Computed values

compound  symmetry  system  method  min. optical phonon freq. at Γ (imag. as negative) [cm⁻¹]
Ag2 Ga1 Li1  Fm-3m  -  PBEsol  102.5
Cu1 Pd5 Sn6  P-3m1  -  PBEsol  49.78
CoAl2O4 spinel  -  +3.6% biaxial strain parallel to (001), zero out-of-plane strain  PBEsol  173.5
spinel CdCr2S4  Fd-3m  biaxially strained by +0.75% in the (001) plane  PBE  90.28
ordered Sn0.125Ge0.125Si0.75  R3m  -  GFN1-xTB (tight binding)  59.45
Al1 Li2 Ru1  F-43m  -  PET-MAD-S 1.6 (machine-learned potential)  237.0
Au1 In1 Sb2  P-4m2  -  PBEsol  34.24
tetragonal CsO2  -  biaxially strained by +2% in the (001) plane  PBEsol  108.7
Gd1 In2 Lu1  Fm-3m  -  PBE  93.46
dhcp Al  -  +3% biaxial strain parallel to (0001), zero out-of-plane strain  MEAM (force field)  90.35
Ba1 Cl2 F2 Hg1  R-3m  -  PET-MAD-S 1.6+D3(BJ) (machine-learned potential)  -100.7
Ca1 Li1 Sn1  P-6m2  -  r2SCAN  66.56